Rb2AsOF5 [I4mm, tetragonal] by DFT-r2SCAN -> mean electronic relative permittivity 2.043, long-wavelength refractive index (mean over directions) 1.429, birefringence (extraordinary less ordinary index) 0.013